Calculated properties

## wurtzite GaN [P63mc], Os on Ga's site, charge 0, spin 1/2, about Cs symmetry, nucleus: Ga with 4 N at 1.95 to 1.96 Å, 3.19 Å from the atom with the most spin, mean of 2 alike
HSE06 results
remark: the isotropic part lacks core polarization
gallium-69 hyperfine parameter along the principal axis of weakest coupling: 9.23 MHz
middle principal value of A(⁶⁹Ga) by magnitude: 10.4 MHz
largest-magnitude principal value of the ⁶⁹Ga hyperfine tensor: 11.2 MHz

## monoclinic gallia, In_Ga-Li_Ga pair, charge -1, spin 1/2, on the Ga site with 4 O at a mean 1.84 Å and the Ga site with 6 O at a mean 2.00 Å, about C1 symmetry, nucleus: Ga with 6 O at 1.84 to 2.12 Å, 4.21 Å from the atom with the most spin
HSE06 results
remark: the isotropic part lacks core polarization
gallium-69 hyperfine parameter along the principal axis of weakest coupling: -6.27 MHz
middle principal value of A(⁶⁹Ga) by magnitude: -7.23 MHz
largest-magnitude principal value of the ⁶⁹Ga hyperfine tensor: -7.65 MHz